DFT results

ordered Sc0.5Al0.5N [R3m, #160], S-for-N substitution (next to 4 Sc), 1/16 substitution
functional: r2SCAN+D3(BJ)-ATM
substitution energy: 1.58 eV

weissbergite (TlSbS2) [P-1], As substituting for S (site 4 of 4), 1 in 16
functional: BLYP
remark: doubtful: it includes the strain energy of another functional's geometry
substitution energy: 1.80 eV

Hf3Ge2 [P4/mbm], Be substituting for Ge, 1 in 12
functional: PBEsol
substitution energy: 1.52 eV

RuSi4P4 [P1, #1], Te-for-P substitution (site 4 of 4), 1/24 substitution
functional: PET-MAD-S 1.6 (machine-learned potential)
substitution energy: 1.78 eV

ScZn3InO6 [R3m], Au substituting for Zn (site 3 of 3), 1 in 9
functional: r2SCAN
substitution energy: 4.63 eV

karrooite (magnesium dititanate), Co-for-Ti substitution, 1/12 substitution
functional: PBEsol
remark: doubtful
substitution energy: 7.61 eV

Co3Si [P6_3/mmc, #194], Mo-for-Co substitution, 1/18 substitution
functional: MS-B86bl
remark: doubtful: it includes the strain energy of another functional's geometry
substitution energy: 0.75 eV

Al6Rh2CoRu3 [Cmmm, #65], Pt-for-Co substitution, 1/4 substitution
functional: AM05
remark: doubtful: it includes the strain energy of another functional's geometry
substitution energy: -1.27 eV